First-principles data

Q: What does hybrid DFT (HSE06) give for the (100) surface plane of LaYO2Te in I4mm, No. 107 (4.0 Å film)?
A: The conduction band minimum below the vacuum level is 1.64 eV.

Task: estimate the r²SCAN+rVV10 result for a Se atom occupying a N lattice site in zinc carbodiimide (ZnCN2) in C2, No. 5 (1 in 16).
Answer: net magnetic moment of the simulation cell (spin only) 1 Bohr magnetons and maximum site-projected spin moment 0.166 Bohr magnetons

Task: estimate the DFT-PBEsol result for molybdenum tungsten ruthenium germanide (MoWRu6Ge8) in R3, No. 146.
Answer: density of states within about 0.4 eV of the Fermi energy 0.606 states/eV per atom and ΔH_mix relative to WRu3Ge4 (R3) and MoRu3Ge4 (R3) -2.087 meV/atom

Q: What does DFT-PBEsol give for a neutral vacant Cu site (site 2 of 3) in Pd-Cu compound Pd3Cu5 in Cmmm, No. 65 (32-atom cell)?
A: The density of states within about 0.4 eV of the Fermi energy is 0.604 states/eV per atom.